Calculated properties

BEEF-vdW predicts that tetragonal Ti$_{2}$NiAu(110) (P4mm, #99) (6.7 Å film) has a calculated band-gap energy of 0.0 eV. PET-MAD-S 1.6 (machine-learned potential) gives monoclinic Y$_{2}$Au$_{2}$Zn$_{2}$Hg (C2/m, #12) a bulk modulus B of 87 GPa.